Calculated properties

## perovskite TiGdO₃(010) surface
DFT-r2SCAN results
specific surface energy: 1.55 J/m²

## ordered TeBrCl(012̄) surface (P1)
r2SCAN+rVV10 results
specific surface energy: 0.16 J/m²

## AlCo₄Mn₃(104) surface (I4/mmm)
DFT-r2SCAN results
specific surface energy: 2.57 J/m²

## MgCoGa (P4122), (101) surface
DFT-r2SCAN results
specific surface energy: 1.36 J/m²

## Ni₂Zr₂Hf₃(100) surface (C2/m), no spin
DFT-r2SCAN results
specific surface energy: 2.04 J/m²

## CuNa₂P(110) surface (Cmcm)
r2SCAN+rVV10 results
specific surface energy: 0.63 J/m²

## B2 AlY(110) surface
DFT-r2SCAN results
specific surface energy: 1.14 J/m²

## Ca₂As(103) surface (I4/mmm)
DFT-r2SCAN results
specific surface energy: 0.76 J/m²

## IrZrSi(101) surface (Pnma)
DFT-r2SCAN results
specific surface energy: 2.18 J/m²

## KGe₂N₃(010) surface (Cmc2₁)
DFT-r2SCAN results
specific surface energy: 1.14 J/m²

## NdTh (R-3m), (0001) surface
DFT-r2SCAN results
specific surface energy: 0.96 J/m²

## AlTa₄C₃ MAX phase(0001) surface
DFT-r2SCAN results
specific surface energy: 2.38 J/m²